Calculated properties

Crystal	Symmetry	Theory	Remark	Calculated first bright exciton energy (based on the G0W0 gap) [eV]
ordered Hf₀.₂₅Zr₀.₇₅O₂	P1, triclinic	the Bethe-Salpeter equation (on r²SCAN's bands, from G0W0's gap)	-	5.49
ZnCrO₄	Cmcm, orthorhombic	the Bethe-Salpeter equation (on r²SCAN's bands, from G0W0's gap)	-	3.20
LiNdTi2O6	Pmc21	the Bethe-Salpeter equation (on r²SCAN's bands, from G0W0's gap)	4f levels left out	4.50
Ba3Lu4O9	R3	the Bethe-Salpeter equation (on r²SCAN's bands, from G0W0's gap)	-	5.13